As measured, Ge3N4 (phase not stated) has a formation enthalpy of -61.9 kJ/mol (298 K). When beta-Ge₃N₄ is calculated with BLYP, the ΔHf is 0.15 eV atom⁻¹.